Simulation summary

CrCoB8 (P2/m), no spin
functional: r2SCAN
E_f: -0.1 eV atom⁻¹

tetragonal LiRhH (#123)
functional: r2SCAN
E_f: -0.2 eV atom⁻¹

trigonal SnGe5Te3 (#156)
functional: r²SCAN+rVV10
E_f: 0.0 eV atom⁻¹

ilmenite-type magnesium metagermanate (#148)
functional: r²SCAN0
E_f: -2.4 eV atom⁻¹
experiment: MgGeO3 (phase not stated): formation enthalpy = -1208.3 kJ/mol (298 K)

CuCd2InS4 (I-42m)
functional: r²SCAN+rVV10
E_f: -0.7 eV atom⁻¹

orthorhombic KTiBr3 (#62)
functional: r²SCAN+rVV10
E_f: -1.6 eV atom⁻¹

tetragonal Li5MnN4 (#115)
functional: r2SCAN
E_f: -0.6 eV atom⁻¹

YCoC2H (Amm2)
functional: PBE
E_f: -0.3 eV atom⁻¹

hexagonal tungsten tetraboride (WB4) (#194)
functional: PBE
E_f: -0.2 eV atom⁻¹

tetragonal NaAgSnSe2 (#129)
functional: HSEsol
E_f: -0.6 eV atom⁻¹

orthorhombic BaAgCuTe2 (#62)
functional: r²SCAN+rVV10
E_f: -0.9 eV atom⁻¹

monoclinic NaCuMnSe2 (#11)
functional: PBE
E_f: -0.6 eV atom⁻¹

Mo3N4Te7I4 (P1)
functional: r²SCAN+rVV10
E_f: -0.2 eV atom⁻¹

monoclinic zirconium(IV) iodide (ZrI4) (#10)
functional: PBE
E_f: -0.9 eV atom⁻¹
experiment: ZrI4 (phase not stated): formation enthalpy = -481.6 kJ/mol (298 K)

Ba3MnO4 (Fm-3m)
functional: r2SCAN
E_f: -2.2 eV atom⁻¹

cubic Rb3BiF6 (#225)
functional: PBE
E_f: -2.6 eV atom⁻¹